- trigonal Mg2TiO4 (space group P-3m1): DFT (PBEsol) εs 9.8 [experimental value: Mg2TiO4 (Fd-3m): static permittivity = 14.4 (ceramic, microwave frequency)]